Computed values

* 4H-SiC, Si-on-C antisite defect (Si_C), C(k) site, total magnetization 1 μ_B (q = +1) and 0 μ_B (q = 0): DD-r2SCAN mass-weighted structural difference ΔQ = (Σ mi ΔR_i²)^½ between charge states +1 and 0 0.70 amu^½ Å, maximum atomic displacement between charge states +1 and 0 0.05 Å
* amorphous WO3 with 4.1 OH per nm² (a model of tungsten's native oxide), H2 adsorbed on a full inhibitor layer of (dimethylamino)trimethylsilane (bound by SiMe3(NMe2) + H* → SiC3H9* + C2H7N; 2.7 per nm²), 1.46 nm² cell: r2SCAN+rVV10 (remark: one patch of a glass that a learned potential made) difference in cell dipole moment, after minus before adsorption (positive if its positive end points outward) 0.01 e Å, shift in the adsorption energy due to zero-point vibrations 0.06 eV, harmonic-limit adsorption entropy at 250 °C, 1 bar -74 J/(mol K)
* Rh(110) with one Rh atom 1.2 Å below the surface replaced by Mg: RPBE on rescaled rev-vdW-DF2 geometries (remark: the same calculation in rev-vdW-DF2 missed its lab check on pure metals) substitutional energy of Mg at the Rh site (μ_Mg and μ_Rh from the pure solids) -0.98 eV, E_seg (vs. equivalent site 5.2 Å deep, negative when this site is preferred) -0.17 eV
* O_Al in Al₃Ta(110) (Al termination, depth 5.3 Å), structural relaxation displaces oxygen from the site: RPBE on rescaled rev-vdW-DF2 geometries (remark: the same calculation in rev-vdW-DF2 missed its lab check on pure metals) O-for-Al substitutional energy with μ(O) = E(H₂O, gas) − E(H₂, gas) and μ(Al) = E(solid Al) per atom 2.69 eV
* bimolecular gas-phase exchange NbCl₅ + SiH(CH₃)₃ → NbHCl₄ + SiCl(CH₃)₃: r2SCAN-D4//ωB97X-D3(BJ) (remark: not checked against measurements) enthalpy change from reactants to products at 298 K -2.5 kJ mol⁻¹
* gas-phase reaction Sb(NHMe)3 → Sb(NHMe)2 + NHMe: PBE0-D3(BJ) (remark: not checked against measurements) bond dissociation energy at 298 K (as an enthalpy) 246.2 kJ mol⁻¹, reaction entropy at 298 K and 1 bar 181 J/(mol K)
* the gas-phase dissociation ZrCl3(Me-amd) → ZrCl3 + Me-amd, Me-amd: N,N'-dimethylacetamidinato: ωB97M-V//ωB97X-D3(BJ) (remark: not checked against measurements) bond cleavage energy at 0 K 4.73 eV
* an O vacancy near the interface of monoclinic HfO2(001) on amorphous SiO2, 5.9 Å into the monoclinic HfO2 from interface 1, total charge +2, reaction: H in the O vacancy + H on a nearby anion → the vacancy + H2: r2SCAN + transition-state theory with a kT/h prefactor (remark: one path at one site in one model; the reactants have a lower arrangement; not checked against measurements) log10(kf/s⁻¹) with zero-point energy correction at 125 °C 3.6, log10(kf/s⁻¹) with zero-point energy correction at 400 °C 7.6
* gas-phase reaction TeH(NiPr2) → TeH + NiPr2: ωB97M-V//PBE0-D3(BJ) (remark: not checked against measurements; spin-orbit coupling is treated only roughly) bond dissociation energy at 298 K (as an enthalpy) 155.7 kJ mol⁻¹, Gibbs energy change on reaction at 298 K and 1 bar 107 kJ mol⁻¹, Gibbs energy change on reaction at 500 K and 1 bar 73 kJ mol⁻¹, Gibbs energy change on reaction at 700 K and 1 bar 40 kJ mol⁻¹
* gas-phase reaction TiCl3(NHiPr) → TiHCl3 + HN=CMe2: r2SCAN-D4//PBE0-D3(BJ) (remark: not checked against measurements; the saddle lies below the separated products) enthalpy of activation at 298 K (one step) 171.9 kJ mol⁻¹
* tungsten-doped SnO₂ (space group P42/mnm) with 6.25% of the tin substituted (1.7×10²¹ dopant atoms/cm³), periodically doped with neutral impurities, r2SCAN cell parameters from before doping, excluding SOC: HSE06 on r2SCAN geometries (remark: this method missed its lab check; dopant states pin the Fermi level, so the carrier count is an estimate) Burstein–Moss shift of the undoped host at the same electron concentration in the rigid-band approximation 0.771 eV, m*_opt (undoped host, rigid bands, same electron concentration) 0.304 m_e, unscreened ħω_p (undoped host, rigid bands, same electron concentration) 1.25 eV
* gas-phase reaction FeCpEt(CO)2 → FeCpEt(CO) + CO: CCSD(T)//PBE0-D3(BJ) (remark: a ground state's spin is unsure; a large T1 diagnostic) bond dissociation energy at 298 K (as an enthalpy) 124.4 kJ mol⁻¹